- TbAsSe in Pnma, orthorhombic: DFT-r2SCAN vibrational free energy (50 K) 25 meV/atom, vibrational free energy (100 K) 20 meV/atom, vibrational free energy (200 K) -2 meV/atom, vibrational free energy (298 K) -35 meV/atom, vibrational free energy (600 K) -182 meV/atom, vibrational free energy (1000 K) -436 meV/atom
- thortveitite (scandium disilicate): DFT-r2SCAN vibrational free energy (50 K) 89 meV/atom, vibrational free energy (100 K) 88 meV/atom, vibrational free energy (200 K) 82 meV/atom, vibrational free energy (298 K) 70 meV/atom, vibrational free energy (600 K) 2 meV/atom, vibrational free energy (1000 K) -140 meV/atom
- Li6MoN4 in P42/nmc: DFT-r2SCAN vibrational free energy (50 K) 82 meV/atom, vibrational free energy (100 K) 82 meV/atom, vibrational free energy (200 K) 77 meV/atom, vibrational free energy (298 K) 67 meV/atom, vibrational free energy (600 K) 3 meV/atom, vibrational free energy (1000 K) -136 meV/atom
- Cs3Mo2Br9 (cesium molybdenum bromide) in P63/mmc, hexagonal: r²SCAN+U+rVV10 vibrational free energy (50 K) 17 meV/atom, vibrational free energy (100 K) 9 meV/atom, vibrational free energy (200 K) -23 meV/atom, vibrational free energy (298 K) -67 meV/atom, vibrational free energy (600 K) -245 meV/atom, vibrational free energy (1000 K) -540 meV/atom
- Cu2O (cuprous oxide) in I41/amd, tetragonal: DFT-r2SCAN vibrational free energy (50 K) 44 meV/atom, vibrational free energy (100 K) 40 meV/atom, vibrational free energy (200 K) 20 meV/atom, vibrational free energy (298 K) -8 meV/atom, vibrational free energy (600 K) -136 meV/atom, vibrational free energy (1000 K) -363 meV/atom
- CaPd(BO3)2 in R-3: DFT-r2SCAN vibrational free energy (50 K) 100 meV/atom, vibrational free energy (100 K) 99 meV/atom, vibrational free energy (200 K) 93 meV/atom, vibrational free energy (298 K) 82 meV/atom, vibrational free energy (600 K) 17 meV/atom, vibrational free energy (1000 K) -120 meV/atom
- LaPd5 intermetallic in P6/mmm, hexagonal: DFT-r2SCAN vibrational free energy (50 K) 22 meV/atom, vibrational free energy (100 K) 15 meV/atom, vibrational free energy (200 K) -12 meV/atom, vibrational free energy (298 K) -50 meV/atom, vibrational free energy (600 K) -212 meV/atom, vibrational free energy (1000 K) -486 meV/atom
- Ba3(BO3)As in P63/mmc, hexagonal: DFT-r2SCAN vibrational free energy (50 K) 58 meV/atom, vibrational free energy (100 K) 54 meV/atom, vibrational free energy (200 K) 35 meV/atom, vibrational free energy (298 K) 7 meV/atom, vibrational free energy (600 K) -115 meV/atom, vibrational free energy (1000 K) -332 meV/atom
- rhombohedral cesium lead fluoride: DFT-r2SCAN vibrational free energy (50 K) 22 meV/atom, vibrational free energy (100 K) 14 meV/atom, vibrational free energy (200 K) -15 meV/atom, vibrational free energy (298 K) -55 meV/atom, vibrational free energy (600 K) -222 meV/atom, vibrational free energy (1000 K) -503 meV/atom
- AgRhS2 in P21/m: DFT-r2SCAN vibrational free energy (50 K) 42 meV/atom, vibrational free energy (100 K) 38 meV/atom, vibrational free energy (200 K) 21 meV/atom, vibrational free energy (298 K) -6 meV/atom, vibrational free energy (600 K) -128 meV/atom, vibrational free energy (1000 K) -347 meV/atom
- InSbS in C2/m: r²SCAN+rVV10 vibrational free energy (50 K) 27 meV/atom, vibrational free energy (100 K) 21 meV/atom, vibrational free energy (200 K) -4 meV/atom, vibrational free energy (298 K) -39 meV/atom, vibrational free energy (600 K) -190 meV/atom, vibrational free energy (1000 K) -450 meV/atom
- LaCrS3 in Pnma: DFT-r2SCAN vibrational free energy (50 K) 39 meV/atom, vibrational free energy (100 K) 37 meV/atom, vibrational free energy (200 K) 23 meV/atom, vibrational free energy (298 K) -1 meV/atom, vibrational free energy (600 K) -117 meV/atom, vibrational free energy (1000 K) -329 meV/atom
- Ba2Zn2Bi2O (barium zinc bismuth oxide) in P63/mmc, hexagonal: r²SCAN+rVV10 vibrational free energy (50 K) 23 meV/atom, vibrational free energy (100 K) 17 meV/atom, vibrational free energy (200 K) -10 meV/atom, vibrational free energy (298 K) -48 meV/atom, vibrational free energy (600 K) -207 meV/atom, vibrational free energy (1000 K) -479 meV/atom
- beta-germanium nitride in P63/m, hexagonal: DFT-r2SCAN vibrational free energy (50 K) 88 meV/atom, vibrational free energy (100 K) 88 meV/atom, vibrational free energy (200 K) 81 meV/atom, vibrational free energy (298 K) 69 meV/atom, vibrational free energy (600 K) -1 meV/atom, vibrational free energy (1000 K) -145 meV/atom
- AgCuCdSiS4 in I-4, tetragonal: DFT-r2SCAN vibrational free energy (50 K) 39 meV/atom, vibrational free energy (100 K) 35 meV/atom, vibrational free energy (200 K) 15 meV/atom, vibrational free energy (298 K) -13 meV/atom, vibrational free energy (600 K) -143 meV/atom, vibrational free energy (1000 K) -373 meV/atom
- BaSbO(BO3) in Pnma, orthorhombic: DFT-r2SCAN vibrational free energy (50 K) 77 meV/atom, vibrational free energy (100 K) 74 meV/atom, vibrational free energy (200 K) 62 meV/atom, vibrational free energy (298 K) 41 meV/atom, vibrational free energy (600 K) -55 meV/atom, vibrational free energy (1000 K) -235 meV/atom
- CaHf(BO3)2 in R-3, rhombohedral: DFT-r2SCAN vibrational free energy (50 K) 96 meV/atom, vibrational free energy (100 K) 95 meV/atom, vibrational free energy (200 K) 87 meV/atom, vibrational free energy (298 K) 74 meV/atom, vibrational free energy (600 K) 2 meV/atom, vibrational free energy (1000 K) -144 meV/atom
- Ca5VO6 (calcium vanadium oxide) in C2/m, monoclinic: r²SCAN+U vibrational free energy (50 K) 57 meV/atom, vibrational free energy (100 K) 56 meV/atom, vibrational free energy (200 K) 48 meV/atom, vibrational free energy (298 K) 32 meV/atom, vibrational free energy (600 K) -55 meV/atom, vibrational free energy (1000 K) -228 meV/atom
- MnIn2TiO6 (manganese indium titanium oxide) in R3, rhombohedral: r²SCAN+U vibrational free energy (50 K) 62 meV/atom, vibrational free energy (100 K) 61 meV/atom, vibrational free energy (200 K) 52 meV/atom, vibrational free energy (298 K) 36 meV/atom, vibrational free energy (600 K) -52 meV/atom, vibrational free energy (1000 K) -225 meV/atom
- Sr2Mn3O8 (strontium manganese oxide) in C2/m, monoclinic: r²SCAN+U vibrational free energy (50 K) 70 meV/atom, vibrational free energy (100 K) 69 meV/atom, vibrational free energy (200 K) 62 meV/atom, vibrational free energy (298 K) 47 meV/atom, vibrational free energy (600 K) -32 meV/atom, vibrational free energy (1000 K) -192 meV/atom
- Pd(NO3)2 (palladium nitrate) in P21/c, monoclinic: r²SCAN+rVV10 vibrational free energy (50 K) 106 meV/atom, vibrational free energy (100 K) 104 meV/atom, vibrational free energy (200 K) 95 meV/atom, vibrational free energy (298 K) 80 meV/atom, vibrational free energy (600 K) 5 meV/atom, vibrational free energy (1000 K) -143 meV/atom
- CuNb3O8 (copper niobium oxide) in P21/c, monoclinic: DFT-r2SCAN vibrational free energy (50 K) 65 meV/atom, vibrational free energy (100 K) 64 meV/atom, vibrational free energy (200 K) 54 meV/atom, vibrational free energy (298 K) 38 meV/atom, vibrational free energy (600 K) -51 meV/atom, vibrational free energy (1000 K) -223 meV/atom
- Ba(SCN)2 (barium thiocyanate) in C2/c, monoclinic: DFT-r2SCAN vibrational free energy (50 K) 81 meV/atom, vibrational free energy (100 K) 77 meV/atom, vibrational free energy (200 K) 59 meV/atom, vibrational free energy (298 K) 32 meV/atom, vibrational free energy (600 K) -83 meV/atom, vibrational free energy (1000 K) -288 meV/atom
- Mg2ZnP2 in P3m1: DFT-r2SCAN vibrational free energy (50 K) 40 meV/atom, vibrational free energy (100 K) 37 meV/atom, vibrational free energy (200 K) 23 meV/atom, vibrational free energy (298 K) -2 meV/atom, vibrational free energy (600 K) -118 meV/atom, vibrational free energy (1000 K) -332 meV/atom